Calculated properties

Formula  Case  Theory  Remark  Thermochemical threshold energy at 0 K [eV]
gas-phase dissociative ionization e⁻ + pyridazine → C4H3N2⁺ (SMILES [c]1ccnnc1) + H + 2 e⁻  -  B2GP-PLYP-D3(BJ)//ωB97X-D3(BJ)  this method's mean absolute error is over its lab check's limit  13.16
gas-phase dissociative ionization e⁻ + InMe(NH2)2 → InMe(NH2)⁺ + NH2 + 2 e⁻  -  PBE0-D3(BJ)//ωB97X-D3(BJ)  not checked against measurements  9.22
gas-phase ion-pair process e⁻ + Al(O2CH)3 → Al(O2CH)2⁺ + O2CH⁻ + e⁻  -  PBE0-D3(BJ)//ωB97X-D3(BJ)  not checked against measurements  8.57
gas-phase ion-pair formation e⁻ + Ti(OEt)4 → Ti(OEt)3⁺ + OEt⁻ + e⁻  -  ωB97M-V//ωB97X-D3(BJ)  not checked against measurements  8.89
gas-phase reaction e + TiF2Cl2 → TiF2Cl + Cl⁺ + 2e  -  PBE0-D3(BJ)//ωB97X-D3(BJ)  not checked against measurements  16.88
dissociative ionization of gas-phase ReOF5 by electron impact to give ReOF4⁺ + F + 2e⁻  -  ωB97M-V//ωB97X-D3(BJ)  not checked against measurements  13.23
gas-phase dissociative electron attachment e⁻ + ZnEt(NH2) → ZnEt + NH2⁻  -  B2GP-PLYP-D3(BJ)//ωB97X-D3(BJ)  not checked against measurements  2.89
gas-phase dissociative ionization e⁻ + HCOOMe → CH2OCHO + H⁺ + 2 e⁻  parent molecule: methyl formate  B2GP-PLYP-D3(BJ)//ωB97X-D3(BJ)  this method's mean absolute error is over its lab check's limit  17.71
the gas-phase ion-pair formation e⁻ + PbMe2 → PbMe⁺ + CH3⁻ + e⁻  -  r²SCAN-D4//ωB97X-D3(BJ)  not checked against measurements  8.67
formation of the PCl2⁺/F⁻ ion pair in electron collisions with free PFCl2 molecules  -  ωB97M-V//ωB97X-D3(BJ)  not checked against measurements  10.22
the gas-phase dissociative ionization e⁻ + Si2H3 → SiH2⁺ + SiH + 2 e⁻  parent molecule: disilenyl radical  ωB97M-V//ωB97X-D3(BJ)  not checked against measurements  11.38
formation of the AlFI⁺/F⁻ ion pair in electron collisions with free AlF2I molecules  -  CCSD(T)//ωB97X-D3(BJ)  not checked against measurements  11.00
process RhI4(g) + e⁻ → RhI3⁺(g, rearranged) + I(g) + 2e⁻  -  B2GP-PLYP-D3(BJ)//ωB97X-D3(BJ)  not checked against measurements; a ground state's spin is unsure  10.58
gas-phase ion-pair formation e⁻ + InH(NMe3) → In(NMe3)⁺ + H⁻ + e⁻  -  ωB97M-V//ωB97X-D3(BJ)  not checked against measurements  6.63
gas-phase ion-pair process e⁻ + C2H5Br → CH2Br⁺ + CH3⁻ + e⁻  parent molecule: bromoethane  B2GP-PLYP-D3(BJ)//ωB97X-D3(BJ)  not checked against measurements  12.36
the gas-phase dissociative electron attachment e⁻ + B(SiCl3)Cl2 → BCl2 + SiCl3⁻  -  ωB97M-V//ωB97X-D3(BJ)  not checked against measurements  0.80
gas-phase dissociative ionization e⁻ + SiMe3(iBu) → SiMe3⁺ + iBu + 2 e⁻  -  PBE0-D3(BJ)//ωB97X-D3(BJ)  not checked against measurements  9.84
the gas-phase dissociative ionization e⁻ + MoOFCl → MoFCl + O⁺ + 2 e⁻  -  PBE0-D3(BJ)//ωB97X-D3(BJ)  not checked against measurements  20.34
gas-phase dissociative attachment of an electron to [TaF5]2 (ionic fragment: TaF5⁻, neutral fragment: TaF5)  -  PBE0-D3(BJ)//ωB97X-D3(BJ)  not checked against measurements  -0.13
the gas-phase dissociative ionization e⁻ + Ag(C2H4) → Ag + C2H4⁺ + 2 e⁻  -  CCSD(T)//ωB97X-D3(BJ)  not checked against measurements  10.56
Br⁻ production by DEA to gas-phase GeCl2Br with GeCl2 as the neutral fragment  -  ωB97M-V//ωB97X-D3(BJ)  not checked against measurements  -1.97
gas-phase dissociative electron attachment e⁻ + GeMe(NH2)3 → Ge(NH2)3⁻ + CH3  -  PBE0-D3(BJ)//ωB97X-D3(BJ)  not checked against measurements  1.83
gas-phase reaction e + GaH2F → GaH2 + F⁺ + 2e  -  r²SCAN-D4//ωB97X-D3(BJ)  not checked against measurements  23.15
dissociative ionization of gas-phase SiHFBr by electron impact to give SiHF⁺ + Br + 2e⁻  -  PBE0-D3(BJ)//ωB97X-D3(BJ)  not checked against measurements  12.21